DFT results

1. KTlLu2O4 (space group R-3m): PBE formation energy -2.52 eV atom⁻¹
2. Rb2PaTaSe6 (rubidium protactinium tantalum selenide) (space group No. 186): PBEsol theoretical density 5.76 g cm⁻³, total DOS at the Fermi energy 0.06 per eV per atom